Simulation summary

clean Mo(110) surface, surface Mo atom (bonded to H and 10 Mo, and to Si of the adsorbate; level with the adsorbate-free surface's top heavy atom; one of 2 alike) beside reacted SiH3 (split into SiH (on Mo) and 2 × H (on Mo)), coverage 0.89 per nm² / r2SCAN+rVV10 (remark: other products may be lower) / bond length Mo-H: 1.99 Å / shortest bond length Mo-Mo: 2.68 Å / longest bond length Mo-Mo: 3.28 Å / bond length Mo-Si (to the adsorbate): 2.46 Å